Simulation summary

Compound, Space group, Case, measured, Functional, Remark, Result
lead aluminate (PbAl2O4), Ama2, -, PbAl2O4 (P21): density = 5640 kg/m³, HSE06, -, theoretical direct band gap 5.32 eV; crystal density 5.38 g/cm³; decomposition energy ΔE_d (compound minus competing phases) -5 meV per atom
Al4NiSr, Cmcm, -, -, r2SCAN, -, crystal density 3.79 g/cm³; decomposition energy ΔE_d (compound minus competing phases) 76 meV per atom; cohesive energy 3.83 eV per atom; Fermi-level density of states 0.32 per eV per atom
Cu2GeTe2Se, Imm2, (101) face, -, r2SCAN+rVV10, -, specific surface energy 0.5 J/m2
Mn2Si, Pnma, -, Mn2Si (phase not stated): density = 6.2 g/cm³ (288 K), r2SCAN, -, crystal density 6.17 g/cm³; decomposition energy ΔE_d (compound minus competing phases) 78 meV per atom; cohesive energy 3.98 eV per atom; Fermi-level density of states 0.44 per eV per atom
In2Sm5Te2, Cmce, (100) face, -, r2SCAN+rVV10, -, work function Φ 3.5 eV
Cu3YO4, Pm-3n, -, -, r2SCAN, -, B_0 178 GPa
Nb3O, R-3c, (0001) face, -, r2SCAN, "on (0001), next to Nb", r2SCAN activation energy for CH4 dissociation from the gas phase 0.237 eV; r2SCAN transition-state energy for CH4 dissociation 0.24 eV; DFT-r2SCAN energy of side-by-side CH4 dissociation products -1.43 eV
NaSbI4, P2/c, "(100) face, slab: large", -, the study of adsorption in HSE06+D4 (starting from r2SCAN+rVV10's structures), -, CO adsorption energy (HSE06+D4) -0.10 eV
wurtzite AlN, P63mc, "neutral N vacancy, N-rich", -, r2SCAN, -, defect formation enthalpy ΔH_f 6.7 eV
Cu2BaTe2, Pnma, -, -, "the study of doping limits (r2SCAN, against HSE06's band edges)", -, n-type Fermi-level pinning position below the conduction band edge 1.095 eV; p-type doping limit relative to the valence band maximum -0.56 eV
NbLi8O6, P-1, -, -, r2SCAN+rVV10, -, modulus of elasticity in shear 68 GPa; Young's modulus 169 GPa
Ti2NbTl, P4/mmm, (001) surface, -, r2SCAN, "on the Ti side of (001), next to Ti", r2SCAN activation energy for dissociation of adsorbed H2O 0.14 eV; r2SCAN transition-state energy for H2O dissociation -0.712 eV
Mn4NdSi2, Cmmm, -, -, r2SCAN, -, cell volume per atom 17 Å^3/atom
Heusler SnNi2Sc, -, "(110) face, slab: large", -, r2SCAN, -, E_ads(H) from r2SCAN -0.941 eV
BiCo8O16P3F4, P1, -, -, "r2SCAN+U, without spin-orbit coupling, at 300 K", -, electron density-of-states effective mass 0.86 m_e; hole density-of-states effective mass 8.66 m_e
Ta2NbAu2, I4/mmm, (001) surface, -, r2SCAN, -, specific surface energy 1.7 J/m2
MgCa17Ba9O27, P3m1, -, -, r2SCAN0, -, ΔE_f -2.9 eV per atom
HfLa2Se5, Pnma, -, -, r2SCAN, -, B_0 69 GPa
MnTi2O4, I41/a, (101) surface, -, r2SCAN+U+rVV10, -, specific surface energy 1.6 J/m2
Ag2CaSe2, P-3m1, (10-11) face, -, "DD-RSH-CAM, as a correction to r2SCAN+rVV10", -, IP (DD-RSH-CAM) 5.50 eV; E_vac − E_CBM (DD-RSH-CAM) 3.64 eV
Tb5Sb4Te, Immm, -, -, r2SCAN, -, cell volume per atom 30 Å^3/atom
Pd3W, I4/mmm, (101) face, -, r2SCAN, -, work function Φ 4.7 eV
NbRuO4, Cmmm, -, -, r2SCAN, -, weighted surface energy γ̄ (Wulff shape) 1.14 J/m2; percentage area of the main crystallographic form in the equilibrium habit 27 %; equilibrium crystal shape (ECS) flatness 1.29; elongation of the equilibrium crystal shape 1.01; sphericity of the equilibrium crystal shape 0.92; E_f of a 5 nm nanoparticle -1.930 eV per atom
NbLaN2, R-3m, -, -, r2SCAN, -, crystal density 7.97 g/cm³; decomposition energy ΔE_d (compound minus competing phases) 104 meV per atom; cohesive energy 6.34 eV per atom; Fermi-level density of states 0.45 per eV per atom